Simulation summary

## TaMn2Pt8 [C2/m]
r2SCAN results
total magnetic moment per atom: 0.00 μ_B/atom

## HfCoCuGa [F-43m]
r2SCAN results
total magnetic moment per atom: 0.00 μ_B/atom

## YTe [P-6m2]
r²SCAN+rVV10 results
total magnetic moment per atom: 0.42 μ_B/atom

## Ag2CuRhO4 [P2/m]
r2SCAN results
total magnetic moment per atom: 0.00 μ_B/atom

## La12Ag5In [Immm]
r2SCAN results
total magnetic moment per atom: 0.07 μ_B/atom

## Cu2Fe3Ti(PO4)6 [P1]
r²SCAN+U results
total magnetic moment per atom: 0.12 μ_B/atom

## Ba4Fe3Se10 [P21/c]
r²SCAN+rVV10 results
total magnetic moment per atom: 0.00 μ_B/atom

## Ag2MnSe3 [C2/c]
r2SCAN results
total magnetic moment per atom: 0.57 μ_B/atom

## VNi14In [P4/mmm]
r2SCAN results
total magnetic moment per atom: 0.41 μ_B/atom

## Ti3SnO [Pm-3m]
r2SCAN results
total magnetic moment per atom: 0.67 μ_B/atom

## MnP4O12 [P21]
r²SCAN+U results
total magnetic moment per atom: 0.18 μ_B/atom

## Li2CaPuF8 [I-4]
r2SCAN results
total magnetic moment per atom: 0.33 μ_B/atom